Calculated properties

compound	symmetry	case	functional	remark	result
strontium titanium oxide	Pm-3m	cubic perovskite phase, pure shear stress on the (001) plane in the [110] direction	r²SCAN	in r2SCAN the structure is unstable, or nearly so, even before it's strained	strain energy (at 1.4% shear strain) 0.9 meV/atom; strain energy (at 3.5% shear strain) 5.6 meV/atom; strain energy (at 7% shear strain) 22.3 meV/atom; strain energy (at 10.5% shear strain) 50.3 meV/atom; strain energy (at 14% shear strain) 89.5 meV/atom; strain energy (at 17.5% shear strain) 139.7 meV/atom
diamond cubic Si	Fd-3m	Mo on Si's site, charge -1, spin 1/2, about D2d symmetry, nucleus: Si with 4 Si at 2.35 to 2.36 Å, 7.71 Å from the atom with the most spin, mean of 4 alike	PBEsol on HSE06 geometries	-	net spin on the atom (in its Voronoi cell) 0.002 electrons
hydroxylated (-111) surface of monoclinic ZrO2, with 4.5 bridging OH groups per nm²	-	reaction [C4H10O3P]H* + HfCl4 → [C4H10O3P]HfCl3* + HCl at a full inhibitor layer of butylphosphonic acid (bound by BuPO3H2 + OH* → PC4H10O3* + H2O; 4.5 per nm²), 1.33 nm² of surface per supercell	r2SCAN+rVV10	not checked against measurements; an unconfirmed saddle; the reference layer relaxed to a lower form	transition-state energy (relative to the separated reactants) 0.13 eV; activation barrier (from the adsorbed state) 1.45 eV
gaseous Rh(EtCp)(cod)	-	10 Pa in 100 Pa of N2, cod: 1,5-cyclooctadiene	unimolecular rate theory on ωB97M(2)//PBE0-D3(BJ)	the same calculation in ωB97M-V missed its lab check on main-group rates; faster routes may be missing; the fastest channel needs a change of spin, so may be far slower	log10 of an upper bound on the total one-step unimolecular decomposition rate in s⁻¹ (100 °C) -28.0; log10 of an upper bound on the total one-step unimolecular decomposition rate in s⁻¹ (200 °C) -18.1; log10 of an upper bound on the total one-step unimolecular decomposition rate in s⁻¹ (300 °C) -11.7; log10 of an upper bound on the total one-step unimolecular decomposition rate in s⁻¹ (400 °C) -7.0; temperature at which an upper bound on the total one-step unimolecular decomposition rate reaches 0.01 s⁻¹ 555 °C
α-cristobalite SiO2(101) with 4.9 single silanols per nm²	-	Si atom (in a molecule with no bond to the surface; bonded to N and 3 C) of intact adsorbed SiMe3(NEt2), coverage 0.61 per nm²	r2SCAN ΔSCF on r2SCAN+rVV10 geometries	its lab check passed, but had no case like this	core-level Si 2p3/2 binding energy (from the vacuum level of the adsorbate-free surface, calibrated to one measured line) 105.95 eV; core-level Si 2p3/2 binding-energy shift (relative to the substrate's own line) -2.70 eV; initial-state part of the Si 2p3/2 shift (relative to the substrate's own line) -2.17 eV; final-state (screening) part of the Si 2p3/2 shift (relative to the substrate's own line) -0.53 eV
RuAl	Pm-3m	free-standing 1.04 nm thick (100) film, 7 atomic layers, both faces Al-terminated, with 5.6 H atoms/nm² adsorbed in an ordered layer on the top face	PBEsol on rescaled r2SCAN geometries	not checked against measurements	adsorption energy per H atom (against ½ H2, negative if bound, without zero-point energy) -0.04 eV
He–Ir pair (neutral atoms, isolated)	-	classical trajectories on the repulsive branch of the lowest potential curve found, at the stated c.m. energy	scalar-relativistic MP2	not checked against measurements; less sure, as one determinant describes the pair poorly	momentum-transfer cross section (at 100 eV) 1.66 Å²; momentum-transfer cross section (at 300 eV) 0.902 Å²; momentum-transfer cross section (at 1000 eV) 0.397 Å²; momentum-transfer cross section (at 3000 eV) 0.160 Å²
clean Cu(100) surface after uptake of 7.9 Cl atoms/nm²	-	removal of one surface atom as CuCl(g), periodic surface cell, 1.01 nm² in area	RPBE//r2SCAN+rVV10	not checked against measurements; an upper bound	removal energy (at the easiest site found, with any ligands taken from the surface) 2.12 eV
Mo(CO)6 on clean amorphous InGaZnO4	-	adsorbed as the whole molecule, 0.86 per square nanometre	ωB97M-V//r2SCAN+rVV10	not checked against measurements; one small patch, and a learned potential made the glass	adsorption energy (negative if bound) -1.10 eV
gaseous Zr(NMe2)3(NEtMe)	-	-	PBE0-D3(BJ)	-	shortest Zr-N distance (centre to ligand) 2.048 Å; longest Zr-N distance (centre to ligand) 2.056 Å; intrinsic atomic orbital charge on the central Zr 1.37 e; Bader charge on the central Zr 2.39 e
reaction AlH(EtCp)* → AlH* + (EtCp)* on Al/Ir-terminated IrAl(110)	-	-	harmonic transition-state theory on rev-vdW-DF2	this method missed its lab check on barriers	log10 of the forward rate constant in s⁻¹ (200 °C) 9.1; log10 of the forward rate constant in s⁻¹ (300 °C) 9.9; log10 of the forward rate constant in s⁻¹ (400 °C) 10.4; log10 of the backward rate constant in s⁻¹ (300 °C, per site at unit coverages) 9.2
Ir substituting for Mo in free-standing monolayer 2H-MoSe2	-	-	dielectric-dependent range-separated hybrid r2SCAN	such values missed their lab check	transition level above valence band (0/-1) 1.90 eV; transition level below conduction band (0/-1) 0.54 eV; transition level relative to the vacuum level (0/-1) -4.09 eV
Si located at the Σ5 (001) twist grain boundary of bcc Mo	-	on a Mo site at a distance of 1.2 Å from the grain boundary plane, 1 solute atom per 0.99 nm² of boundary	r²SCAN	this method missed its lab check	segregation energy from a substitutional site in bulk Mo (negative if bound) -0.31 eV
amorphous indium gallium zinc oxide with an atomic ratio of In:Ga:Zn = 4:2:3	-	O atom (bonded to 4 In; 3.19 Å from the defect) at interstitial H (charge +1; as a hydroxyl; nearest metals In at 2.6 Å, In at 2.6 Å, In at 2.7 Å, Ga at 2.8 Å and In at 3.0 Å)	HSE06 on r2SCAN geometries	such values missed their lab check; a learned potential made the glass	quadrupole coupling C_Q of ¹⁷O 3.03 MHz
thermal ALD of NiAl on Al/Ni-terminated NiAl(110) from Ni(iPr-dad)2, then AlCl3, then H2	-	doses: 10 Pa for 2 s then 100 Pa for 10 s then 100 Pa for 10 s, with 5 s purges, iPr-dad: 1,4-diisopropyl-1,4-diazabutadiene	a mean-field microkinetic model on optB88-vdW//rev-vdW-DF2 (worse than guessing on published processes)	this model missed its lab check; the model has no sink for the precursor's carbon, so any that stays limits growth; no growth of NiAl, with solid AlN favoured; that may be false, as this functional puts deposition too far uphill; not yet steady	net Al growth per cycle (300 °C) 0.00 atoms/nm²; net Ni growth per cycle (300 °C) 0.012 atoms/nm²
lithium aluminide	Fd-3m	Al vacancy (VAl)	RPBE + transition-state theory with r2SCAN vibrations	the same calculation in r2SCAN missed its lab check on diffusion in compounds; its lowest form is Li vacancy plus Li on Al's site	log10 of the defect's own diffusion coefficient in cm²/s at 300 °C -12.9
amorphous HfO2 film on amorphous Al2O3	-	Al atom (bonded to 5 O at 1.82 to 1.97 Å; 1.6 Å from the defect's centre; 0.1 Å into the amorphous HfO2 from the interface) at an O vacancy (charge +1; spin moment 1 μB; 1.7 Å into the amorphous HfO2 from the interface) in a stack	PBEsol ΔSCF on HSE06 geometries	atoms' shifts narrowly missed their lab check; one small model of the interface; the mean of any spin-split line; includes a wider rearrangement of the stack; the carrier is trapped on other atoms nearby; the frozen core made Al's shifts 12% off in test molecules	core-level Al 2p binding-energy shift (relative to the same atom without the defect) -0.10 eV
Y–Sn pair (neutral atoms, isolated)	-	spin-polarized (unrestricted), lowest state found	scalar-relativistic ωB97M-V	unlike r2SCAN's	net number of unpaired spins (2.6 Å apart) 3
bixbyite In2O3	Ia-3	interstitial H next to interstitial O, charge 0, spin 1/2, about C1 symmetry, nucleus: In with 6 O at 2.13 to 2.21 Å, 2.13 Å from the atom with the most spin	r2SCAN on HSE06 geometries	this charge is never the stable one	quadrupole coupling eQVzz/h of ¹¹⁵In 213 MHz; net spin on the atom (in its Voronoi cell) -0.006 electrons
SnO2 (tetragonal, P42/mnm) with 4.17% W occupancy of the Sn site (1.1×10²¹ cm⁻³)	-	periodically doped with neutral impurities, r2SCAN cell parameters from before doping, excluding SOC	LAK on r2SCAN geometries	the same calculation in HSE06 missed its lab check; dopant states pin the Fermi level, so the carrier count is an estimate	optical effective mass along c (undoped host with as many electrons in rigid bands) 0.314 m_e; optical effective mass perpendicular to c (undoped host with as many electrons in rigid bands) 0.383 m_e
Si(OCH3)3(CH2CH2CH3) + Si(NH2)4 → Si(NH2)(OCH3)2(CH2CH2CH3) + Si(NH2)3(OCH3) transition state (gas phase)	-	singlet path, step 1 of 2; second reactant: a molecular model of an amino group; surface modeled: silicon nitride	ωB97X-D3(BJ)	-	magnitude of the imaginary frequency 128 cm-1; total Hirshfeld charge on the first reactant's atoms -0.11 e
Lu-doped wurtzite Al0.75Sc0.25N with Lu on 2.08% of cation sites	-	fully relaxed, single Al35Sc12LuN48 SQS	r2SCAN+rVV10	not checked against measurements	lattice constant a 3.231 Å; lattice constant c 5.012 Å
cleavage of the Sn–O bond by aqueous OH⁻ in the Sn(OH)3-OSn(OH)3 cluster model of SnO2	-	1 further explicit water, etchant at 1 mol/L, hydrolysis	r2SCAN-D4/SMD//B3LYP-D4	this method missed its lab check; includes the metal's uptake of water; the metal may hold too few waters; with so few waters the separated reactants lie too high, so the etchant seems too reactive; forms with a further bridge, which can be much lower, were left out	Gibbs energy of the reactant complex relative to the separated reactants (25 °C) -142.3 kJ/mol; Gibbs energy of the transition state relative to the separated reactants (Sn-O breaks, 25 °C) -98.3 kJ/mol; Gibbs energy of the product complex relative to the separated reactants (25 °C) -102.2 kJ/mol
gas-phase reaction SnCl3(NMe2) → SnCl3 + NMe2	-	-	r2SCAN-D4//PBE0-D3(BJ)	not checked against measurements	bond dissociation enthalpy at 298 K 213.9 kJ/mol